Computed values

* adsorbed copper cluster of 5 atoms on clean GaAs(110), putative global minimum, unreacted with the surface: DFT-PBEsol (remark: the same calculation in r2SCAN+rVV10 missed its lab check; may include a change of the surface itself; an atom lies within the surface; includes a change of depth between the clusters) fragmentation energy into adsorbed clusters of 3 and 2 atoms 0.98 eV
* W_5 on clean monoclinic WO₃(001), putative global minimum, unreacted with the surface: DFT-PBEsol (remark: the same calculation in r2SCAN+rVV10 missed its lab check; may include a change of the surface itself; includes a change of depth between the clusters; rests on an intact structure that is metastable against reacting with the surface) fragmentation energy into adsorbed clusters of 3 and 2 atoms -0.02 eV
* Sn ad-cluster of 5 atoms on Si(111) with full H termination, one H to each top Si atom, putative global minimum, unreacted with the surface: r²SCAN+rVV10 (remark: this method missed its lab check; includes a change of depth between the clusters; rests on an intact structure that is metastable against reacting with the surface) fragmentation energy into adsorbed clusters of 3 and 2 atoms 3.50 eV
* Mo_5 cluster on uncovered β-Si₃N₄(0001), putative global minimum, unreacted with the surface: rev-vdW-DF2 (remark: the same calculation in r2SCAN+rVV10 missed its lab check; an atom lies within the surface; includes a change of depth between the clusters; the surface is metastable, as it has a lower form) fragmentation energy into adsorbed clusters of 3 and 2 atoms -1.71 eV